Simulation summary

L11 PtCu, at 1.5 GPa / r2SCAN meta-GGA / lattice parameter a: 2.709 Å / lattice constant c: 12.79 Å / volumetric mass density: 15.85 g/cm^3 / mean nearest-neighbor separation: 2.644 Å / smallest first-neighbour distance of copper: 2.644 Å / maximum first-shell bond length around copper: 2.709 Å [experimental value: PtCu (L1_1 (rhombohedral, ordered), R-3m) at ambient pressure: a = 2.7, c = 12.9 Å; PtCu (rhombohedral mineral, R-3m) at ambient pressure: density = 15.63 g/cm³ (calculated from X-ray cell)]